How well do first-principles methods describe PuB12 (Fm-3m)?

Density. Calculations give 5.94 g/cm³ with r2SCAN and 6.085 g/cm³ with PBEsol. In the lab it is 5.842 g/cm³ (fcc).

Lattice constant a. Calculations give 7.417 Å with PBEsol. In the lab it is 7.484 Å (fcc).